{"compound": "B1 indium mononitride", "system": "constrained to the HfN lattice", "method": "PBEsol", "calculated band gap [eV]": 0.77, "experiment": "unstrained InN (phase not stated): band gap 0.7 eV (typical value)"}
{"compound": "Ta2NbMo3 intermetallic", "space_group": "R-3m", "system": "constrained to the Hf2NbMo3 lattice", "method": "PBEsol", "DOS within ~0.2 eV of E_F [states/eV per atom]": 0.740, "Voigt–Reuss–Hill shear modulus [GPa]": 62.40, "aggregate Young's modulus Y (VRH) [GPa]": 168.5, "C11 [GPa]": 279.6, "C12 [GPa]": 156.3, "C13 [GPa]": 135.9}